{"formula": "lanthanum oxide nitrate (LaO(NO3))", "sg": "P-62m, #189", "xc": "r²SCAN", "heat of formation [eV per atom]": -1.79}
{"formula": "Ru2WAl", "sg": "Fm-3m, #225", "case": "NM calculation", "xc": "r²SCAN", "heat of formation [eV per atom]": -0.35}
{"formula": "K2BiF7", "sg": "P2_1/c, #14", "xc": "HSE", "heat of formation [eV per atom]": -2.41}
{"formula": "NiPdSi", "sg": "P4/nmm", "xc": "r²SCAN", "heat of formation [eV per atom]": -0.48}
{"formula": "Cs2HfO2(O2)", "sg": "Cmcm, #63", "xc": "r²SCAN", "heat of formation [eV per atom]": -2.30}
{"formula": "Y2Os3Si5", "sg": "Pnnm, #58", "xc": "r²SCAN", "heat of formation [eV per atom]": -0.79}
{"formula": "Nd2Rh2Al", "sg": "Cmce, #64", "xc": "r²SCAN", "heat of formation [eV per atom]": -0.82}
{"formula": "strontium zincate (SrZnO2)", "sg": "Pnma, #62", "xc": "r2SCAN+rVV10", "heat of formation [eV per atom]": -2.38}